Computed values

A Si atom (bonded to 4 O at 1.59 to 1.82 Å; 2.9 Å from the defect's centre; 6.1 Å into the amorphous SiO2 from the other interface) at an O vacancy (charge +2; 4.6 Å into the amorphous SiO2 from the interface) in a stack of o-phase Hf$_{0.5}$Zr$_{0.5}$O$_{2}$(100) on an amorphous SiO$_{2}$ layer was studied in PBEsol ΔSCF on HSE06 geometries (remark: atoms' shifts narrowly missed their lab check; one small model of the interface; the alloy is an ordered stand-in; atoms move off their sites; the frozen core made Si's shifts 12% too large in test molecules), where its final-state contribution to the Si 2p core-level shift relative to the same atom without the defect equals -0.13 eV.